r²SCAN with HSE06 band edges gives a Ni dopant on a Ba site (Ni(Ba)) in tetragonal barium titanate (remark: the perfect host is probably unstable at 0 K; such peaks were too low in GaN; this method missed its lab check on levels) a PL peak position for radiative electron capture by the +1 charge state of 0.89 eV.
r²SCAN with HSE06 band edges gives a Mo interstitial (Mo(i)) in YAG garnet (remark: a lower state may be missing; an unsure finite-size correction; such peaks were too low in GaN) a PL peak position for radiative electron capture by the +4 charge state of 2.44 eV.
r²SCAN with HSE06 band edges gives a C dopant on an O site (C(O)) in hafnium oxide (Pca21) (Wyckoff 4a site, coordinated by 4 Hf and 3 O, mean neighbour distance 2.33 Å) (remark: such peaks were too low in GaN) an Eem (radiative h⁺ capture, initial charge -2) of 2.15 eV.
r²SCAN with HSE06 band edges predicts that a Ni dopant on a C site (Ni(C)) in 4H-silicon carbide (2a site, CN = 4 (Si), d_avg = 1.89 Å) (remark: such peaks were too low in GaN; this method missed its lab check on levels) has a PL peak position for radiative electron capture by the +2 charge state of 0.94 eV.